otherwise Cl-terminated Si(001)-(2×1), reaction C2H2(g) → C2H2* (addition to dangling bonds; one C atom bonds to each site) at the two atoms of one dimer (bare Si and bare Si), cell area 2.36 nm² by r2SCAN+rVV10 -> length of the new C-Si bond in the product (shorter of two) 1.89 Å, length of the new C-Si bond in the product (longer of two) 1.89 Å